Computed values

* zinc-blende boron nitride, C_i center, charge +1, 1 unpaired electron, no free-carrier scattering, 1e20 defects/cm³: r2SCAN + T-matrix and Boltzmann transport (remark: this method missed its lab check on dopants that give free carriers; the defect's scattering is probably a little low; leaves out scattering by the defect's spin or reorientation) average rate of phonon scattering by defects at 3 THz from bond-stiffness changes alone 0.29 ns⁻¹, average rate of phonon scattering by defects at 4 THz from bond-stiffness changes alone 1.0 ns⁻¹, average rate of phonon scattering by defects at 6 THz from bond-stiffness changes alone 7.2 ns⁻¹, average rate of phonon scattering by defects at 8 THz from bond-stiffness changes alone 38 ns⁻¹, average rate of phonon scattering by defects at 12 THz from bond-stiffness changes alone 170 ns⁻¹, average rate of phonon scattering by defects at 16 THz from bond-stiffness changes alone 110 ns⁻¹